SevenNet-0 (machine-learned potential) gives Ta2Ti2PN3 (No. 139) (remark: doubtful: the cell and its end members may not have kept one structure) a formation energy referenced to the P4/mmm phases of TaTiN2 and TaTiP2 of 210.4 meV per atom.